First-principles data

Formula  Space group  Theory  Image contrast of the mask's dense lines [%]  Mask-induced best-focus difference between two pitches [nm]
Ti4WC5  R-3m, no. 166  Meep, on r2SCAN  94.9  6.2